Computed values

amorphous Ga-Zn-O with Ga:Zn = 1:5, Zn atom (bonded to 3 O; 3.47 Å from the defect) at interstitial H (charge -1; as H on metal; nearest metals Zn at 1.7 Å, Zn at 1.8 Å, Zn at 2.8 Å, Zn at 3.3 Å and Zn at 3.4 Å) / LAK on r²SCAN geometries (remark: such values missed their lab check; a learned potential made the glass; usually not the lowest form at this charge) / QCC C_Q for Zn-67: 49.2 MHz